Calculated properties

Th₂O₂NH in P4̄m2
functional: PBEsol, harmonic
minimum PBEsol ω_opt at Γ (< 0 if imaginary): 78 cm⁻¹
GGA-PBEsol frequency of the top Gamma-point phonon excluding the LO shift: 1074 cm⁻¹
lowest phonon frequency at cell-doubling q-points (PBEsol, negative if imaginary): 42 cm⁻¹
largest imaginary phonon frequency from PBEsol (shown as negative, 0 if none): 0 cm⁻¹
ω_max (PBEsol phonons): 1087 cm⁻¹
PBEsol mean phonon frequency ⟨ω⟩: 409 cm⁻¹

double perovskite Ba2YSbO6 in Fm-3m
functional: an optimally tuned hybrid with spin-orbit coupling
computed electronic band gap: 6.48 eV

ScHfGe₄ in Amm2
functional: r²SCAN
ρ: 7.89 g/cm^3
energy relative to competing phases: -6 meV/atom
E_coh per atom: 4.86 eV per atom
N(EF): 0.26 per eV per atom

La3CuSnS7 in P63
functional: DD-r2SCANH with spin-orbit coupling
energy by which the lowest direct gap exceeds the band gap with the DD-r2SCANH functional: 0.02 eV

PaCI in R-3m
functional: r2SCAN+rVV10
heat of formation: -0.89 eV per atom

LuAl₂SbTe₆ in Pm
functional: HSE06
computed minimum direct band gap: 1.30 eV

RhBe₂ in Cmcm
functional: r²SCAN
ρ: 6.80 g/cm^3
energy relative to competing phases: -13 meV/atom
E_coh per atom: 4.94 eV per atom
N(EF): 0.18 per eV per atom
observed: RhBe2 (phase not stated): density = 6.775 g/cm³ (X-ray density)

CeOsIr in Imma
functional: r²SCAN
ρ: 15.86 g/cm^3
energy relative to competing phases: 48 meV/atom
E_coh per atom: 6.93 eV per atom
N(EF): 1.27 per eV per atom

CaY₂Ni₂Si₄ in Cmcm
functional: r²SCAN
magnetic moment per atom: 0.00 μB/atom

Zn2Ru2O7 in P-31m
functional: r²SCAN
largest atomic magnetic moment: 1.44 μ_B
magnetisation μ0M: 0.00 T
energetic preference for ferromagnetism over the lowest-lying alternative ordering: -19 meV per magnetic atom

BaCa₂ in P3̄m1
functional: r2SCAN+rVV10
remark: the magnetic order is undecided
magnetic moment per atom: 0.08 μB/atom

SrCo12B6 in R-3m, double counting: fixed, kelvin: 600
functional: PBEsol+DMFT at 600 K with a fixed double counting, paramagnetic
paramagnetic DMFT band gap: 0.0 eV
DMFT quasiparticle mass enhancement m*/mb: 1.7
DMFT Sommerfeld coefficient per mole of formula units: 120.8 mJ/(mol K²)
maximum persistent local moment μ_loc (one Cartesian component, paramagnetic DMFT): 0.4 μ_B
largest instantaneous local magnetic moment along one axis from DMFT: 1.50 μ_B

SrGe₄O₉ in P321
functional: HSE06
computed minimum direct band gap: 5.22 eV
ρ: 4.84 g/cm^3
energy relative to competing phases: -19 meV/atom

La3RuC4 in Immm
functional: PBE
ρ: 7.20 g/cm^3
energy relative to competing phases: 120 meV/atom
E_coh per atom: 6.46 eV per atom
N(EF): 0.45 per eV per atom

Er₂NiSb₂ in P4/nmm
functional: r²SCAN
volume per atom: 23.8 Å³/atom

TaCCl₄F₄ in P1
functional: r2SCAN+rVV10
computed electronic band gap: 2.89 eV

Ni₂ZnB in Cmcm, spin-unpolarized
functional: r²SCAN
bulk elastic modulus: 172 GPa

VCrAs₂ in Pmn2₁
functional: PBEsol
heat of formation: -0.38 eV per atom

KLaNbMoO₆ in P6₃/mmc
functional: r²SCAN
largest atomic magnetic moment: 0.97 μ_B
magnetisation μ0M: 0.00 T
energetic preference for ferromagnetism over the lowest-lying alternative ordering: -153 meV per magnetic atom

Cs₂SBr₆ in Fm3̄m
functional: r2SCAN+rVV10
ρ: 4.36 g/cm^3
energy relative to competing phases: -9 meV/atom
E_coh per atom: 2.49 eV per atom

LiBe₃O₃F in R3̄m
functional: r²SCAN
computed electronic band gap: 8.55 eV

ZnIn₂Te₄ (zinc indium telluride) in R3m
functional: r2SCAN+rVV10
magnetic moment per atom: 0.00 μB/atom

MnCl2 in Pbcn
functional: r2SCAN+U+rVV10
ρ: 3.19 g/cm^3
energy relative to competing phases: 9 meV/atom
observed: MnCl2 (R-3m): density = 2.98 g/cm³ (given as specific gravity)

Ba₂Pd₁₅Ag₂ in R3̄m
functional: r²SCAN
ρ: 10.18 g/cm^3
energy relative to competing phases: 11 meV/atom
E_coh per atom: 3.99 eV per atom
N(EF): 0.99 per eV per atom